isolated Ag adatom on 2 ML of pseudomorphic Ag on Ru(0001); RPBE (remark: not checked against measurements; a lower route may have been missed; a lower site may have been missed; the adatom is metastable, as it's lower once it enters or rearranges the surface; it may sink or react before it hops; the added element's arrangement is assumed); hopping diffusion barrier in the easiest direction: 0.247 eV; barrier for exchange with a surface atom: 0.632 eV
Mn adatom on Pt(111); RPBE (remark: the same calculation in r2SCAN+rVV10 missed its lab check on barriers); hopping diffusion barrier in the easiest direction: 0.140 eV
isolated W atom adsorbed on Cu(100) covered by two pseudomorphic Zn overlayers; r2SCAN+rVV10 (remark: not checked against measurements; a lower route may have been missed; a lower site may have been missed; the adatom is metastable, as it's lower once it enters or rearranges the surface; it may sink or react before it hops; the adatom is partly embedded, or the surface buckles under it; probably depends on the cell's size; functionals disagree on its spin; the added element's arrangement is assumed); hopping diffusion barrier in the easiest direction: 0.567 eV; barrier for exchange with a surface atom: 0.013 eV
atomic Rh on a single PtS2 sheet (1T polytype, isolated adatom); DFT-PBEsol (remark: the same calculation in r2SCAN+rVV10 missed its lab check on barriers); hopping diffusion barrier in the easiest direction: 0.352 eV
Hf adatom on Al(100); DFT-PBEsol (remark: the same calculation in r2SCAN+rVV10 missed its lab check on barriers); hopping diffusion barrier in the easiest direction: 0.713 eV; barrier for exchange with a surface atom: 0.163 eV
P adatom on Zn(0001); DFT-PBEsol (remark: the same calculation in r2SCAN+rVV10 missed its lab check on barriers); hopping diffusion barrier in the easiest direction: 0.251 eV
a single Al adatom on W(110) under 3% of biaxial tension; DFT-PBEsol (remark: not checked against measurements); hopping diffusion barrier in the easiest direction: 0.578 eV
a single Fe adatom on bare RuAl(110); RPBE (remark: the same calculation in r2SCAN+rVV10 missed its lab check on barriers); hopping diffusion barrier in the easiest direction: 0.750 eV
Bi adatom on Pd(100); RPBE (remark: the same calculation in r2SCAN+rVV10 missed its lab check on barriers; the program warned about an electronic state; the slab's magnetism may be an artefact); hopping diffusion barrier in the easiest direction: 0.921 eV; barrier for exchange with a surface atom: 0.979 eV
a single Pt adatom on Si(100)-(2×1), with one H on each dimer atom; DFT-PBEsol (remark: the same calculation in r2SCAN+rVV10 missed its lab check on barriers; the adatom is metastable, as it's lower once it enters or rearranges the surface; it may sink or react before it hops); hopping diffusion barrier in the easiest direction: 0.877 eV; hopping diffusion barrier in the second easiest direction: 0.877 eV
C adatom on Mo(100); DFT-PBEsol (remark: the same calculation in r2SCAN+rVV10 missed its lab check on barriers; probably depends on the cell's size); hopping diffusion barrier in the easiest direction: 1.851 eV; hopping diffusion barrier in the second easiest direction: 1.874 eV
Si adatom on Nb(110); DFT-PBEsol (remark: the same calculation in r2SCAN+rVV10 missed its lab check on barriers); hopping diffusion barrier in the easiest direction: 0.543 eV
atomic Al on a single SnS2 sheet (1T polytype, isolated adatom); rev-vdW-DF2 (remark: the same calculation in r2SCAN+rVV10 missed its lab check on barriers); hopping diffusion barrier in the easiest direction: 1.334 eV
F adatom on Rh(100); RPBE (remark: the same calculation in r2SCAN+rVV10 missed its lab check on barriers); hopping diffusion barrier in the easiest direction: 0.182 eV
N adatom on Ir(110); RPBE (remark: the same calculation in r2SCAN+rVV10 missed its lab check on barriers); hopping diffusion barrier in the easiest direction: 0.962 eV; hopping diffusion barrier in the second easiest direction: 1.334 eV
C adatom on Ni(100); r2SCAN+rVV10 (remark: this method missed its lab check on barriers); hopping diffusion barrier in the easiest direction: 1.174 eV
isolated H adatom on single-layer MoTe2; DFT-PBEsol (remark: the same calculation in r2SCAN+rVV10 missed its lab check on barriers; the program warned about an electronic state); hopping diffusion barrier in the easiest direction: 1.141 eV
atomic Ni on a single ZrS2 sheet (1T polytype, isolated adatom); HSE06//r2SCAN+rVV10 (remark: the same calculation in r2SCAN+rVV10 missed its lab check on barriers); hopping diffusion barrier in the easiest direction: 0.968 eV
Nb adatom on Ag(100); RPBE (remark: the same calculation in r2SCAN+rVV10 missed its lab check on barriers); hopping diffusion barrier in the easiest direction: 0.591 eV; barrier for exchange with a surface atom: 0.349 eV
single Fe adatom on clean AlN(10-10); rev-vdW-DF2 (remark: the same calculation in r2SCAN+rVV10 missed its lab check on barriers); hopping diffusion barrier in the easiest direction: 0.211 eV; hopping diffusion barrier in the second easiest direction: 1.220 eV
single In adatom on clean TaC(100); RPBE (remark: the same calculation in r2SCAN+rVV10 missed its lab check on barriers); hopping diffusion barrier in the easiest direction: 0.156 eV
single Na adatom on clean TiN(100); RPBE (remark: the same calculation in r2SCAN+rVV10 missed its lab check on barriers; the program warned about an electronic state); hopping diffusion barrier in the easiest direction: 0.055 eV
Re adatom on Au(100); r2SCAN+rVV10 (remark: this method missed its lab check on barriers; the adatom is metastable, as it's lower once it enters or rearranges the surface; it may sink or react before it hops); hopping diffusion barrier in the easiest direction: 1.072 eV; barrier for exchange with a surface atom: 0.070 eV